BEEF-vdW run on ordered Cd0.25Zn0.75S0.25Te0.75 in Amm2, #38 finished: volume per atom = 29.2 A^3/atom
HSE run on CdHgSiSe4 in I-4, #82 finished: volume per atom = 26.7 A^3/atom
r²SCAN run on CoPd3Ni3 in Imm2, #44 finished: magnetic moment = 0.75 μ_B/atom
MN15-L run on Nb3Zr3GeSi2 in P-62m, #189 finished: mean density of states in a window of roughly ±0.4 eV centred on E_F = 0.612 states/eV per atom
r²SCAN run on V5S8 in C2/m, #12, S-site B (site 2 of 3), 1 in every 16 substituted finished: unit-cell edge length a = 11.39 angstrom, lattice parameter b = 6.675 angstrom, unit cell dimension c = 7.966 angstrom, ⟨d_NN⟩ (dopant site, 3-fold coordination) = 2.010 angstrom, volumetric strain based on volume per atom = -0.526 %
r²SCAN run on Ba3Mn2WO9 in P-3m1, #164, neutral interstitial Li atom, 30-site supercell, all Δμ = 0 relative to the elemental phases finished: E_form = 0.41 eV
GGA-PBEsol run on Ti3AsSe3 (0001) surface in P6_3/m, #176, 8.8 Å thick layer finished: work function = 4.49 eV
GGA-PBEsol run on Mg2HfPt3 in P-3m1, #164 finished: frequency of the lowest Γ-point optical mode (negative values denote imaginary frequencies) = 17.80 cm⁻¹